Simulation summary

[r2SCAN] tetragonal V₂Ir₉Cu (space group P4/mmm, #123): E_form = -0.32 eV/atom
[r2SCAN] Ca4Ag2ZnIn (space group R-3m): per-atom electron population of the occupied Ag(4d) states = 9.9, centre of gravity of the occupied Ag 4d states with respect to the Fermi energy = -4.80 eV, per-atom electron population of the occupied Zn(3d) states = 10, centre of gravity of the occupied Zn 3d states with respect to the Fermi energy = -7.36 eV, per-atom electron population of the occupied In(5s) states = 1.6, centre of gravity of the occupied In 5s states with respect to the Fermi energy = -5.22 eV